DFT-HSE06 predicts that AlScGaIn₃P₆ [C2, #5] has a D_calc of 3.899 g cm⁻³, a mean NN distance of 2.440 Å, a length of lattice vector a of 5.777 Å, a cell parameter along the b axis of 17.42 Å, a unit-cell parameter c of 5.688 Å and a conventional-cell β of 90.00 degrees.